According to DFT-PBEsol, W3SiGe5 (space group C2) (+3.6% shear strain between [001] and [010]) has an energy difference ΔE with respect to the unstrained lattice of 6.171 meV atom⁻¹ and a shearing stress (τ) of 3.757 GPa. According to DFT (LDA), trigonal Au2 Sr1 Y1 Zn2 (space group P-3m1) has a formation energy per atom of -0.63 eV per atom. At the PET-OMAD-S (machine-learned potential) level, tetragonal Cu2 La2 N1 Sb2 (space group I4/mmm) shows a lowest zone-center optical phonon frequency (negative if imaginary) of 38.04 cm⁻¹. At the DFT-r2SCAN level, cubic Co4 Cu1 Ta1 (space group F-43m) shows a formation energy per atom of -0.02 eV per atom. According to PET-OMAD-S (machine-learned potential), Ca3PdAs4 (space group Immm) has an incompressibility of 59 GPa. At the DFT-HSE06 level, Cd2Sc3InO8 (space group R-3m) (-1.2% biaxial strain in the (0001) plane) shows a calculated VBM–CBM gap of 4.05 eV. At the vdW-DF2 level, LiIrSSe (space group R3m) shows a CBM effective mass of 0.34 m0. According to r2SCAN-L, orthorhombic NiCN2 (nickel carbodiimide) (space group Cmcm) has a maximum local spin moment of 1.306 μB. At the DFT-PBEsol level, monoclinic Ag1 As2 Bi2 Hg1 (space group Pm) shows an average distance from the Ag site to its 6 nearest neighbors of 2.853 Å. According to optB88-vdW, trigonal Pt1 S6 Sn1 Zr1 (space group P3m1) has a CBM effective mass of 0.54 m0. According to PET-OMat-S (machine-learned potential), rhombohedral Au3 Cu2 Sn1 (space group R32) (remark: without LO-TO splitting) has a highest phonon wavenumber at q = 0 (without LO–TO splitting) of 208 cm⁻¹. According to DFT-HSE06, hexagonal Al3 Pd2 Sr1 (space group P6/mmm) has a lowest zone-center optical phonon frequency (negative if imaginary) of 94.37 cm⁻¹. According to PBEsol+U, MgZn2SeTe2 (space group P3m1) has a CBM effective mass of 0.13 m0. At the SCAN+rVV10 level, MoB3 (space group R-3m) shows a DOS near EF (about ±0.2 eV) of 0.103 states/eV per atom. At the DFT-PBEsol level, triclinic Ag2 Hg1 S2 Se1 Sn1 Te1 (space group P1) shows an incompressibility of 50 GPa. At the DFT-PBEsol level, Al2CO (space group R-3m) (remark: doubtful) shows an εs of 15.1.